Calculated properties

At the MS2 level, B6MgY2 (R-3m, rhombohedral) (remark: doubtful: it includes the strain energy of another functional's geometry) shows an E_mix (ref. YB2 and MgB2, both P6/mmm) of 31.38 meV per atom.